Computed values

| Crystal | System | Theory | Remark | E$_f$ from the H-passivated site, q = 0 [eV] |
|---|---|---|---|---|
| an In dangling bond (backed by two P and one O) near the interface of HfO2 on In-terminated InP(001) | 1.0 Å into the InP from interface 2, the lower cation-terminated (001) face of InP against HfO2, Fermi level at the VBM of InP, against H2 molecules | DFT-r2SCAN | one site in one model; the carrier is trapped on other atoms nearby; a charge may be bound only by the small cell; not checked against measurements | 0.14 |